Formula & Symmetry & Functional & Remark & Formation energy from the elements [eV/atom] \\
\hline
S1 Se5 Ti3 & P3m1 & rVV10 & doubtful: it includes the strain energy of another functional's geometry & -1.1 \\